(101) surface of α-cristobalite SiO2 with a single-silanol density of 4.9 nm⁻², O atom (in C5O5W; bonded to C; 4.8 Å above the adsorbate-free surface's top heavy atom) of the adsorbed product of the step W(CO)6 → W(CO)5* + CO, surface coverage 0.61 nm⁻² by PBEsol ΔSCF on r2SCAN+rVV10 geometries (remark: its lab check passed, but had no case like this; the product may have lower forms) → binding energy E_b of the oxygen 1s level with respect to the vacuum level of the surface without adsorbates (calibrated to one measured line) 537.96 eV, XPS chemical shift of O 1s from the substrate component 0.01 eV